Simulation summary

Formula & Symmetry & Method & Remark & Formation enthalpy [eV atom⁻¹] \\
\hline
tetragonal Ti2BiLiO6 & P4/mmm & DFT (r2SCAN) & - & -2.5 \\
NaCdP & P63mc & PBE+D3(BJ) & - & -0.2 \\
orthorhombic RuGa3C4 & Immm & DFT (LDA) & doubtful: it includes the strain energy of another functional's geometry & 0.8 \\
rhombohedral Ag2Br3 & R-3c & LAK & doubtful: it includes the strain energy of another functional's geometry & -0.6 \\